Calculated properties

amorphous SiO2 slab with 4.1 Si-bound CH3 groups per nm² of surface, etch step (*O)3Si(CH3) + HF(g) → (*O)3SiF + CH4(g) (HF replacing CH3), at the silicon atom originally bound to oxygen at 1.61, 1.64 and 1.66 Å and to carbon at 1.84 Å, with the 1.84 Å bond being cleaved, 1.45 nm² slab model; transition-state theory on RPBE//r2SCAN+rVV10 (remark: r2SCAN+rVV10 missed its lab check on barriers; may include the release of crowding strain; one patch of a glass that a learned potential made; one site of one small amorphous model); base-10 logarithm of the reaction rate in s⁻¹ per unoccupied site, starting from the gaseous reactant at 1 Torr and 25 °C -28.3; base-10 logarithm of the reaction rate in s⁻¹ per unoccupied site, starting from the gaseous reactant at 1 Torr and 250 °C -15.1; base-10 logarithm of the reaction rate in s⁻¹ per unoccupied site, starting from the gaseous reactant at 1 Torr and 600 °C -8.0; common logarithm of the rate coefficient in s⁻¹ for crossing the barrier from the adsorbed state at 25 °C -22.1; common logarithm of the rate coefficient in s⁻¹ for crossing the barrier from the adsorbed state at 250 °C -7.7
otherwise H-covered Si(001)-2×1, reaction Si2H6(g) → Si2H5* + H* (dissociative adsorption) at the two atoms of one dimer (bare Ge and bare Ge), 2.36 nm² cell; transition-state theory on RPBE//r2SCAN+rVV10 (remark: r2SCAN+rVV10 missed its lab check on barriers); log₁₀ of the rate of crossing the barrier from the gas, per free site, in s⁻¹, at p = 1 Torr and T = 400 °C -3.6; log₁₀ of the rate of crossing the barrier from the gas, per free site, in s⁻¹, at p = 1 Torr and T = 600 °C -2.3; log₁₀ of the rate of crossing the barrier from the gas, per free site, in s⁻¹, at p = 1 Torr and T = 800 °C -1.4; log₁₀ of the rate of crossing the barrier from the gas, per free site, in s⁻¹, at p = 1 Torr and T = 1000 °C -0.8
otherwise hydrogen-covered 4H-SiC(0001), reaction SiHCl3(g) → SiCl3* + H* (dissociative adsorption) at two neighbouring top atoms (bare Si and bare Si), 0.98 nm² surface cell; transition-state theory on HSE06-D3(BJ)//r2SCAN+rVV10 (remark: r2SCAN+rVV10 missed its lab check on barriers; a barrierless path may exist; a spin crossing wasn't calculated; its electronic state is in doubt); log₁₀ of the rate of crossing the barrier from the gas, per free site, in s⁻¹, at p = 1 Torr and T = 1100 °C 3.8; log₁₀ of the rate of crossing the barrier from the gas, per free site, in s⁻¹, at p = 1 Torr and T = 1350 °C 3.6; log₁₀ of the rate of crossing the barrier from the gas, per free site, in s⁻¹, at p = 1 Torr and T = 1600 °C 3.6
chlorine-terminated Si(001)-2×1 surface, in-plane strain −1.5% (positive = tensile), reaction H2(g) + Cl* → H* + HCl(g) (exchange with a surface group; the two bonds swap partners) at a surface Si atom, 2.29 nm² surface cell; transition-state theory on ωB97M-V//r2SCAN+rVV10 with a CCSD(T) cluster correction (remark: not checked against measurements); log₁₀ of the rate of crossing the barrier from the gas, per free site, in s⁻¹, at p = 1 Torr and T = 400 °C -12.4; log₁₀ of the rate of crossing the barrier from the gas, per free site, in s⁻¹, at p = 1 Torr and T = 600 °C -8.6; log₁₀ of the rate of crossing the barrier from the gas, per free site, in s⁻¹, at p = 1 Torr and T = 800 °C -6.2; log₁₀ of the rate of crossing the barrier from the gas, per free site, in s⁻¹, at p = 1 Torr and T = 1000 °C -4.5
amorphous Al2O3 with a surface F coverage of 7.2 nm⁻², etch step *AlF2 + HF(g) → *AlF2-F + H (on 1 O) (HF splitting its H-F bond), starting site geometry: one Al bound to F (1.65 Å), F (1.72 Å), O (1.79 Å) and O (1.82 Å), cell area: 1.11 nm²; transition-state theory on RPBE//r2SCAN+rVV10 (remark: not checked against measurements; a higher saddle may lie on the way; a lower path may exist; one patch of a glass that a learned potential made; one site of one small amorphous model; the surface is metastable, as it has a lower form); base-10 logarithm of the reaction rate in s⁻¹ per unoccupied site, starting from the gaseous reactant at 1 Torr and 250 °C -2.1; base-10 logarithm of the reaction rate in s⁻¹ per unoccupied site, starting from the gaseous reactant at 1 Torr and 600 °C -0.3; common logarithm of the rate coefficient in s⁻¹ for crossing the barrier from the adsorbed state at 25 °C -5.0; common logarithm of the rate coefficient in s⁻¹ for crossing the barrier from the adsorbed state at 250 °C 2.6; common logarithm of the rate coefficient in s⁻¹ for crossing the barrier from the adsorbed state at 600 °C 6.7
otherwise H-terminated Ge(001)-(2×1), reaction SiH4(g) → SiH3* + H* (dissociative adsorption; SiH3 goes to the Ge atom and H to the Sn atom) at the two atoms of one dimer (bare Ge and bare Sn), 2.56 nm² surface cell; transition-state theory on RPBE//r2SCAN+rVV10 (remark: r2SCAN+rVV10 missed its lab check on barriers); log₁₀ of the rate of crossing the barrier from the gas, per free site, in s⁻¹, at p = 1 Torr and T = 300 °C -11.9; log₁₀ of the rate of crossing the barrier from the gas, per free site, in s⁻¹, at p = 1 Torr and T = 400 °C -9.7; log₁₀ of the rate of crossing the barrier from the gas, per free site, in s⁻¹, at p = 1 Torr and T = 500 °C -8.0
adsorbate-free Si0.25Ge0.75(001)-(2×1) with its in-plane lattice constrained to that of Si (−3.0%), reaction PH3(g) → PH2* + H* (dissociative adsorption) at the two atoms of one dimer (bare Si and bare Si), 2.36 nm² surface cell; transition-state theory on rev-vdW-DF2//r2SCAN+rVV10 (remark: r2SCAN+rVV10 missed its lab check on barriers; one random arrangement of the alloy); log₁₀ of the rate of crossing the barrier from the gas, per free site, in s⁻¹, at p = 1 Torr and T = 300 °C 4.5; log₁₀ of the rate of crossing the barrier from the gas, per free site, in s⁻¹, at p = 1 Torr and T = 400 °C 4.2; log₁₀ of the rate of crossing the barrier from the gas, per free site, in s⁻¹, at p = 1 Torr and T = 500 °C 4.0; log10 of the rate coefficient in s⁻¹ for crossing the barrier out of the adsorbed state at 300 °C 7.0; log10 of the rate coefficient in s⁻¹ for crossing the barrier out of the adsorbed state at 400 °C 7.8; log10 of the rate coefficient in s⁻¹ for crossing the barrier out of the adsorbed state at 500 °C 8.4
H-covered InP(001)-2×2, reaction Zn(CH3)2(g) + H* → ZnCH3* + CH4(g) (exchange with a surface group; the molecule's C atom bonds to the surface group's H atom, and the rest of the molecule stays on the surface) at a surface P atom, one H on each dimer, 1.39 nm² cell; transition-state theory on HSE06-D3(BJ)//r2SCAN+rVV10 (remark: not checked against measurements); log₁₀ of the rate of crossing the barrier from the gas, per free site, in s⁻¹, at p = 1 Torr and T = 400 °C -1.4; log₁₀ of the rate of crossing the barrier from the gas, per free site, in s⁻¹, at p = 1 Torr and T = 550 °C -0.7; log₁₀ of the rate of crossing the barrier from the gas, per free site, in s⁻¹, at p = 1 Torr and T = 700 °C -0.2; log10 of the rate coefficient in s⁻¹ for crossing the barrier out of the adsorbed state at 400 °C 4.3; log10 of the rate coefficient in s⁻¹ for crossing the barrier out of the adsorbed state at 550 °C 5.8; log10 of the rate coefficient in s⁻¹ for crossing the barrier out of the adsorbed state at 700 °C 6.8
β-Si3N4(0001) slab capped with 6.0 NH2/nm² and 6.0 NH/nm², etch step (*N)2(*NH)Si(OH) + HCOOH(g) → (*N)(*NH)Si(OCHO)(OH) + *NH (HCOOH breaking the Si-N back bond (to *N)), 1.50 nm² surface cell; transition-state theory on r2SCAN+rVV10 (remark: this method missed its lab check on barriers; a higher saddle may lie on the way); base-10 logarithm of the reaction rate in s⁻¹ per unoccupied site, starting from the gaseous reactant at 1 Torr and 250 °C -9.9; base-10 logarithm of the reaction rate in s⁻¹ per unoccupied site, starting from the gaseous reactant at 1 Torr and 600 °C -5.4; common logarithm of the rate coefficient in s⁻¹ for crossing the barrier from the adsorbed state at 25 °C -18.6; common logarithm of the rate coefficient in s⁻¹ for crossing the barrier from the adsorbed state at 250 °C -5.3; common logarithm of the rate coefficient in s⁻¹ for crossing the barrier from the adsorbed state at 600 °C 1.7
clean InAs(111)B-2×2, reaction H2S(g) → SH* + H* (dissociative adsorption) at two atoms of one trimer (bare As and bare As), 1.92 nm² cell; transition-state theory on RPBE//r2SCAN+rVV10 (remark: r2SCAN+rVV10 missed its lab check on barriers); log₁₀ of the rate of crossing the barrier from the gas, per free site, in s⁻¹, at p = 1 Torr and T = 400 °C -9.0; log₁₀ of the rate of crossing the barrier from the gas, per free site, in s⁻¹, at p = 1 Torr and T = 550 °C -6.8; log₁₀ of the rate of crossing the barrier from the gas, per free site, in s⁻¹, at p = 1 Torr and T = 700 °C -5.2
clean Si0.75Ge0.25(001)-2×1, strained to the lattice of Si (−1.0%), reaction GeH4(g) → GeH3* + H* (dissociative adsorption) at the two atoms of one dimer (bare Si and bare Si), 2.36 nm² cell; transition-state theory on r2SCAN+rVV10 (remark: this method missed its lab check on barriers; one random arrangement of the alloy); log₁₀ of the rate of crossing the barrier from the gas, per free site, in s⁻¹, at p = 1 Torr and T = 400 °C 2.8; log₁₀ of the rate of crossing the barrier from the gas, per free site, in s⁻¹, at p = 1 Torr and T = 600 °C 2.9; log₁₀ of the rate of crossing the barrier from the gas, per free site, in s⁻¹, at p = 1 Torr and T = 800 °C 3.0; log₁₀ of the rate of crossing the barrier from the gas, per free site, in s⁻¹, at p = 1 Torr and T = 1000 °C 3.1; log10 of the rate coefficient in s⁻¹ for crossing the barrier out of the adsorbed state at 400 °C 9.6; log10 of the rate coefficient in s⁻¹ for crossing the barrier out of the adsorbed state at 600 °C 10.2
Ge(111) surface with each topmost Ge atom bonded to one H atom, etch step (*Ge)3Ge(OH) + HF(g) → (*Ge)2GeF(OH) + *GeH (HF breaking the Ge-Ge back bond), 1.25 nm² surface cell; transition-state theory on RPBE//r2SCAN+rVV10 (remark: r2SCAN+rVV10 missed its lab check on barriers; a structure isn't fully relaxed); base-10 logarithm of the reaction rate in s⁻¹ per unoccupied site, starting from the gaseous reactant at 1 Torr and 25 °C -28.7; base-10 logarithm of the reaction rate in s⁻¹ per unoccupied site, starting from the gaseous reactant at 1 Torr and 250 °C -15.1; base-10 logarithm of the reaction rate in s⁻¹ per unoccupied site, starting from the gaseous reactant at 1 Torr and 600 °C -7.7
NiCl2(10-14), ligand transfer Cl* + HCOOH → HCOO* + HCl, which hands HCOO to a top Ni atom (originally bonded to 5 Cl), 1.44 nm² surface cell; transition-state theory on rev-vdW-DF2//r2SCAN+rVV10 (remark: r2SCAN+rVV10 missed its lab check on barriers; a lower path may exist; the products lie above the transition state); log10 of the rate per vacant site in s⁻¹ for barrier crossing from the gas phase, 1 Torr and 150 °C -2.6; log10 of the rate per vacant site in s⁻¹ for barrier crossing from the gas phase, 1 Torr and 250 °C -1.9; log10 of the rate per vacant site in s⁻¹ for barrier crossing from the gas phase, 1 Torr and 350 °C -1.4; log10 of the unimolecular rate constant in s⁻¹ at 150 °C, adsorbed state to transition state 0.2; log10 of the unimolecular rate constant in s⁻¹ at 250 °C, adsorbed state to transition state 2.6; log10 of the unimolecular rate constant in s⁻¹ at 350 °C, adsorbed state to transition state 4.2
bare NiSi(010) slab (Miller indices referred to the Pnma cell with b shortest), etch step CHF3(g) → CHF2 (on 1 Si) + F (on 1 Si) (CHF3 breaking its C-F bond), 1.13 nm² surface cell; transition-state theory on rev-vdW-DF2//r2SCAN+rVV10 (remark: not checked against measurements; a structure isn't fully relaxed; the surface is metastable, as it has a lower form); log10 of the rate per vacant site in s⁻¹ for barrier crossing from the gas phase, 1 Torr and 25 °C -7.6; log10 of the rate per vacant site in s⁻¹ for barrier crossing from the gas phase, 1 Torr and 250 °C -3.3; log10 of the rate per vacant site in s⁻¹ for barrier crossing from the gas phase, 1 Torr and 600 °C -0.8; log10 of the unimolecular rate constant in s⁻¹ at 25 °C, adsorbed state to transition state 0.4; log10 of the unimolecular rate constant in s⁻¹ at 250 °C, adsorbed state to transition state 5.4
F-terminated wurtzite ZnO(10-10) with 11.9 F/nm², ligand transfer F* + SiBr4 → Br* + SiFBr3, which hands Br to a top Zn atom (originally bonded to 4 F and 1 O), 1.34 nm² surface cell; transition-state theory on r2SCAN+rVV10 (remark: this method missed its lab check on barriers; the surface is metastable, as it has a lower form); log10 of the rate per vacant site in s⁻¹ for barrier crossing from the gas phase, 1 Torr and 150 °C 2.1; log10 of the rate per vacant site in s⁻¹ for barrier crossing from the gas phase, 1 Torr and 250 °C 1.8; log10 of the rate per vacant site in s⁻¹ for barrier crossing from the gas phase, 1 Torr and 350 °C 1.6; log10 of the unimolecular rate constant in s⁻¹ at 150 °C, adsorbed state to transition state 7.6; log10 of the unimolecular rate constant in s⁻¹ at 250 °C, adsorbed state to transition state 8.5; log10 of the unimolecular rate constant in s⁻¹ at 350 °C, adsorbed state to transition state 9.1
otherwise H-covered diamond(111), reaction H(g) + CH3* → CH2* + H2(g) (abstraction by a radical) at a surface C atom, a neighbouring C bears H, 0.88 nm² cell; transition-state theory on RPBE//r2SCAN+rVV10 (remark: r2SCAN+rVV10 missed its lab check on barriers); log₁₀ of the rate of crossing the barrier from the gas, per free site, in s⁻¹, at p = 1 Torr and T = 700 °C 3.7; log₁₀ of the rate of crossing the barrier from the gas, per free site, in s⁻¹, at p = 1 Torr and T = 900 °C 4.0; log₁₀ of the rate of crossing the barrier from the gas, per free site, in s⁻¹, at p = 1 Torr and T = 1100 °C 4.2